Calculated properties

1. wurtzite-derived MoN₄Zn₃: SCAN0 computed largest gap near E_F 4.176 eV, computed energy separation between the highest filled and lowest empty states 4.176 eV